First-principles data

Q: What does r2SCAN give for a (103)-oriented tetragonal Rh2YGe2 surface in I4/mmm?
A: The surface energy is 1.33 J/m2.

Task: estimate the r2SCAN+rVV10 result for a (001)-oriented tetragonal CuZr2Sb3 surface in P-4m2.
Answer: surface energy 0.89 J/m2

Task: estimate the r2SCAN result for a (110)-oriented cubic ordered Mg0.5Cd0.5Ag surface in Fm-3m.
Answer: surface energy 0.91 J/m2

Task: estimate the r2SCAN+rVV10 result for the (130) surface of CrB-type VB in Cmcm.
Answer: surface energy 4.40 J/m2

Q: What does r2SCAN give for a (10-10)-oriented stillwellite-type BaBAsO5 surface?
A: The surface energy is 0.51 J/m2.

Q: What does r2SCAN give for a (100)-oriented gamma-dinickel orthosilicate surface (remark: may be polar)?
A: The surface energy is 2.19 J/m2.

Q: What does r2SCAN give for the (105) surface of La3Cu4Sb4 in Immm (remark: perhaps lowered by a distortion)?
A: The surface energy is 0.68 J/m2.

Task: estimate the r2SCAN result for a (21-30)-oriented hexagonal Hf5CSb3 surface in P6_3/mcm.
Answer: surface energy 1.11 J/m2